CoIn8Li2 (P4/mmm, tetragonal) | DFT (r2SCAN) | g(E_F): 0.35 per eV per atom
FeO4P (P6_3mc, hexagonal) | hybrid DFT (HSE06) | computed electronic band gap: 4.25 eV
GaHfRh4Zn2 (P4/mmm, tetragonal) | DFT (r2SCAN) | CIELAB lightness L*: 76 | CIE a*: -3 | CIELAB b*: 1 | CIE 1976 a,b chroma: 3
GeRu2Zr (Fm-3m, cubic) | DFT (r2SCAN) | electron effective mass for density of states calculations: 3.5 mₑ | 300 K effective density of conduction-band states N_C: 1.7e+20 per cm³ | spacing of the two lowest CBs: 0.00 eV | m_h*: 0.14 mₑ | density of states effective mass of holes: 0.31 mₑ | effective valence band density of states (300 K): 4.4e+18 per cm³
Ge4Ni5Sr2 (Fmmm, orthorhombic) | DFT (r2SCAN) | interband part of Im ε(ω) at a photon energy of 3 eV: 7.8 | interband part of Im ε(ω) at a photon energy of 5 eV: 7.9
MoNa2O8PY (Ibca, orthorhombic) | DFT (r2SCAN) | average Na Bader charge: 0.91 e | average Y Bader charge: 2.32 e | average Mo Bader charge: 2.71 e | average P Bader charge: 3.88 e | average O Bader charge: -1.34 e
AuCoNa4O5 (Cmcm, orthorhombic) | r²SCAN+U | computed electronic band gap: 2.51 eV
Rh4Sb (I4/m, tetragonal) | DFT (r2SCAN) | ratio of absorption cross-section to particle volume for a small sphere suspended in water at wavelengths of 400 to 700 nm: 12 μm²/μm³ | ratio of absorption cross-section to particle volume for a small sphere suspended in water at wavelengths of 700 to 1350 nm: 2.6 μm²/μm³